First-principles data

ordered PbTe0.25Se0.75 (space group Pm-3m) | LDA (remark: doubtful: it includes the strain energy of another functional's geometry) | excess enthalpy over a mechanical mixture of Fm-3m PbTe and Fm-3m PbSe: 27.64 meV/atom
ordered PbTe0.5Se0.5 (space group P4/mmm) | LDA | excess enthalpy over a mechanical mixture of Fm-3m PbTe and Fm-3m PbSe: 34.94 meV/atom